DFT results

According to PBE+D3(BJ), Ge2SiN4 (Cc) has a calculated band gap of 2.68 eV.
At the optB88-vdW level, the Ir-Mn-Al compound Ir$_{4}$Mn$_{3}$Al (Im$\bar{3}$m) shows an atomic volume of 13.9 Å^3/atom.